Computed values

hexagonal InGaO3 (0001) grown on rhombohedral molybdenum disulfide (0001) by r²SCAN+rVV10 → work of separation 0.29 J/m², shortest distance across 3.11 Å, interface dipole 0.59 eV
cubic ScPdSb (110) grown on cubic gallium nitride (110) by r²SCAN+rVV10 → work of separation 1.70 J/m², shortest distance across 2.07 Å, interface dipole -0.46 eV
trigonal titanium diselenide (0001) grown on cuprite cuprous oxide (111) by r²SCAN+rVV10 (remark: this method failed a lab check: work of separation) → work of separation 0.73 J/m²
Pm-3m CsCl(110) on P63/mmc MoS2(0001) by r²SCAN+rVV10 → work of separation 0.27 J/m², shortest distance across 3.62 Å, interface dipole -0.34 eV
Cmcm CrB(021) on I41/amd HfSiO4(110) by r²SCAN+rVV10 (remark: this method failed a lab check: work of separation) → work of separation 2.16 J/m²
hexagonal aluminum nitride (0001)A grown on hexagonal tungsten disulfide (0001) by r²SCAN+rVV10 → work of separation 0.73 J/m², shortest distance across 2.57 Å, interface dipole 0.24 eV
thallium (0001) in contact with aluminum fluoride (01−12) by r²SCAN+rVV10 (remark: this method failed a lab check: a work of adhesion's change between two substrates) → work of separation 0.26 J/m², work of adhesion (at most twice the metal's surface energy) 0.26 J/m², contact angle 116 degrees
orthorhombic chromium sulfide bromide (001) grown on hexagonal silicon nitride (10-10) by r²SCAN+rVV10 → work of separation 0.42 J/m², shortest distance across 2.39 Å, interface dipole -0.26 eV